formula  symmetry  functional  computed energy gap [eV]
tetragonal scandium telluride Sc2Te  I4/mmm  hybrid DFT (HSE06)  0.00